Formula & Symmetry & Case & Method & Remark & E_b of interstitial Ar to the vacancy (no ZPE, E_b > 0 for attraction) [eV] & Zero-point-corrected vacancy binding energy E_bind of interstitial Ar (ZPE from r2SCAN, positive when binding is favorable) [eV] \\
\hline
RuAl & Pm-3m & V_Ru–Ar complex, Ar coordination: 8 Al + 6 Ru & r²SCAN+rVV10 on rescaled r²SCAN geometries & not checked against measurements; the small cell strains the interstitial, raising its energy & 6.08 & 6.10 \\